Simulation summary

| Crystal | Space group | Method | Remark | Result | observed |
|---|---|---|---|---|---|
| Cs2AgBiCl6 double perovskite | Fm-3m | HSE06 hybrid DFT | - | electronic permittivity 3.67; refractive index 1.92; birefringence 0.000; reflectance below the gap 0.099; electronic polarisability 34.6 Å³ per formula unit | - |
| Ag2GeSeS2 | Cmc21 | r2SCAN meta-GGA | - | electronic permittivity 7.89; ionic permittivity 3.09; refractive index 2.81; birefringence 0.268; reflectance below the gap 0.225; electronic polarisability 23.5 Å³ per formula unit | - |
| calcium titanium oxide (CaTiO3) | Cmcm | r2SCAN meta-GGA | has imaginary modes | electronic permittivity 5.64; refractive index 2.38; birefringence 0.011; reflectance below the gap 0.166; electronic polarisability 8.11 Å³ per formula unit; highest polar longitudinal frequency 795 cm-1 | CaTiO3 (perovskite, Pnma): electronic permittivity 6.3, refractive index 2.38 (at 589 nm, mean index); CaTiO3 (perovskite, orthorhombic, Pnma): size of the birefringence 0.002 (single crystal, at 589 nm) |
| boron subarsenide (B6As) | R-3m | r2SCAN meta-GGA | - | electronic permittivity 7.40; ionic permittivity 0.35; refractive index 2.72; birefringence 0.025; reflectance below the gap 0.214; electronic polarisability 10.5 Å³ per formula unit | - |
| CuK2P2O7 | P-421m | HSE06 hybrid DFT | - | electronic permittivity 2.43; refractive index 1.56; birefringence 0.101; reflectance below the gap 0.048; electronic polarisability 13.8 Å³ per formula unit | - |
| CrAlPdO6 | P42nm | HSE06 hybrid DFT | - | electronic permittivity 11.0; refractive index 3.32; birefringence 0.244; reflectance below the gap 0.288; electronic polarisability 15.8 Å³ per formula unit | - |
| Al9Fe2Si4O24 | C2/m | HSE06 hybrid DFT | - | electronic permittivity 4.36; refractive index 2.09; birefringence 0.873; reflectance below the gap 0.124; electronic polarisability 46.2 Å³ per formula unit | - |
| perovskite rubidium calcium hydride | - | r2SCAN meta-GGA | - | electronic permittivity 2.96; ionic permittivity 6.74; refractive index 1.72; birefringence 0.000; reflectance below the gap 0.070; electronic polarisability 8.69 Å³ per formula unit | - |
| iron(III) hypophosphite (Fe(H2PO2)3) | R-3 | r2SCAN+rVV10 and HSE06 | - | electronic permittivity 3.03; ionic permittivity 2.97; refractive index 1.74; birefringence 0.103; reflectance below the gap 0.073; electronic polarisability 15.7 Å³ per formula unit | - |
| silicon monotelluride (SiTe) | Cmc21 | r2SCAN and r2SCAN+rVV10 | - | electronic permittivity 10.7; ionic permittivity 2.32; refractive index 3.27; birefringence 0.463; reflectance below the gap 0.282; electronic polarisability 10.4 Å³ per formula unit | - |
| tetragonal zirconium oxide | - | HSE06 hybrid DFT | - | electronic permittivity 4.74; refractive index 2.18; birefringence 0.110; reflectance below the gap 0.137; electronic polarisability 4.49 Å³ per formula unit | electronic permittivity 4.9 (tetragonal, orientation average); ZrO2 (phase not stated): size of the birefringence 0.07; ZrO2 (tetragonal, P42/nmc): refractive index 2.05 (film, visible region, approximate) |
| BiLuBa2O6 | R-3 | HSE06 hybrid DFT | - | electronic permittivity 4.22; refractive index 2.06; birefringence 0.011; reflectance below the gap 0.119; electronic polarisability 19.2 Å³ per formula unit | - |
| MoKRb2F6 | Fm-3m | HSE06 hybrid DFT | - | electronic permittivity 2.07; refractive index 1.44; birefringence 0.000; reflectance below the gap 0.032; electronic polarisability 11.8 Å³ per formula unit | - |
| BaBF5 | Pmn21 | r2SCAN meta-GGA | has imaginary modes | electronic permittivity 2.14; ionic permittivity 4.78; refractive index 1.46; birefringence 0.016; reflectance below the gap 0.035; electronic polarisability 6.26 Å³ per formula unit | - |
| SnCoTeO6 | P-31c | r2SCAN+U and HSE06 | - | electronic permittivity 3.86; ionic permittivity 6.57; refractive index 1.96; birefringence 0.150; reflectance below the gap 0.106; electronic polarisability 12.2 Å³ per formula unit | - |
| YScO4 | Cm | HSE06 hybrid DFT | - | electronic permittivity 3.88; refractive index 1.97; birefringence 0.155; reflectance below the gap 0.106; electronic polarisability 8.22 Å³ per formula unit | - |
| Zn7CaO8 | P3m1 | r2SCAN meta-GGA | - | electronic permittivity 4.16; ionic permittivity 4.81; refractive index 2.04; birefringence 0.004; reflectance below the gap 0.117; electronic polarisability 24.3 Å³ per formula unit | - |
| Ca4P6N12S | I-43m | HSE06 hybrid DFT | - | electronic permittivity 3.64; refractive index 1.91; birefringence 0.000; reflectance below the gap 0.097; electronic polarisability 36.3 Å³ per formula unit | - |
| CoSrF5 | C2/c | r2SCAN+U and HSE06 | - | electronic permittivity 2.21; ionic permittivity 4.62; refractive index 1.49; birefringence 0.053; reflectance below the gap 0.038; electronic polarisability 7.60 Å³ per formula unit | - |
| BaHgGeSe4 | Ama2 | r2SCAN and r2SCAN+rVV10 | - | electronic permittivity 6.32; ionic permittivity 6.85; refractive index 2.51; birefringence 0.391; reflectance below the gap 0.186; electronic polarisability 31.9 Å³ per formula unit | - |
| Ag2BaGeSe2S2 | C2 | r2SCAN and r2SCAN+rVV10 | - | electronic permittivity 6.55; ionic permittivity 5.19; refractive index 2.56; birefringence 0.231; reflectance below the gap 0.192; electronic polarisability 30.7 Å³ per formula unit | - |
| silver aluminium telluride (AgAlTe2) | Pmn21 | HSE06 hybrid DFT | - | electronic permittivity 8.03; refractive index 2.83; birefringence 0.045; reflectance below the gap 0.229; electronic polarisability 20.4 Å³ per formula unit | - |
| BaCu2V2O8 | I-42d | HSE06 hybrid DFT | - | electronic permittivity 4.17; refractive index 2.04; birefringence 0.012; reflectance below the gap 0.117; electronic polarisability 20.4 Å³ per formula unit | - |
| CuMg2F6 | P42/mnm | r2SCAN and HSE06 | - | electronic permittivity 2.10; ionic permittivity 3.50; refractive index 1.45; birefringence 0.009; reflectance below the gap 0.034; electronic polarisability 6.30 Å³ per formula unit | - |
| Cr2BiYO8 | F222 | HSE06 hybrid DFT | - | electronic permittivity 4.95; refractive index 2.23; birefringence 0.396; reflectance below the gap 0.144; electronic polarisability 22.2 Å³ per formula unit | - |
| W2AgYO8 | C2/m | HSE06 hybrid DFT | - | electronic permittivity 4.17; refractive index 2.04; birefringence 0.096; reflectance below the gap 0.117; electronic polarisability 18.7 Å³ per formula unit | - |
| Ga5AgSe4S4 | P-42m | r2SCAN meta-GGA | - | electronic permittivity 6.28; ionic permittivity 3.32; refractive index 2.51; birefringence 0.011; reflectance below the gap 0.184; electronic polarisability 50.1 Å³ per formula unit | - |
| AgK2As | Cmcm | HSE06 hybrid DFT | - | electronic permittivity 6.02; refractive index 2.45; birefringence 0.501; reflectance below the gap 0.177; electronic polarisability 17.3 Å³ per formula unit | - |
| Bi2BaF8 | C2/m | HSE06 hybrid DFT | - | electronic permittivity 2.90; refractive index 1.70; birefringence 0.043; reflectance below the gap 0.068; electronic polarisability 15.4 Å³ per formula unit | - |
| CuAu-ordered InAlAs2 | P-4m2 | HSE06 hybrid DFT | - | electronic permittivity 9.47; refractive index 3.08; birefringence 0.005; reflectance below the gap 0.260; electronic polarisability 17.8 Å³ per formula unit | - |
| BaSnP2O8 | C2/m | r2SCAN meta-GGA | - | electronic permittivity 2.78; ionic permittivity 6.94; refractive index 1.67; birefringence 0.036; reflectance below the gap 0.063; electronic polarisability 15.2 Å³ per formula unit | - |
| Fe4Sm2Ba2O11 | Cmmm | r2SCAN+U and HSE06 | - | electronic permittivity 5.11; ionic permittivity 27.4; refractive index 2.26; birefringence 0.050; reflectance below the gap 0.149; electronic polarisability 33.1 Å³ per formula unit | - |